Computed values

Mn2Zr2CSi2 in #139 by DFT (r2SCAN) (remark: doubtful) → volume 14.9 Å³ per atom
GeSi5 in #164, -2% uniaxial strain along [0001] by Tersoff (force field) → lowest optical phonon at the zone centre (negative if imaginary) 62.04 cm⁻¹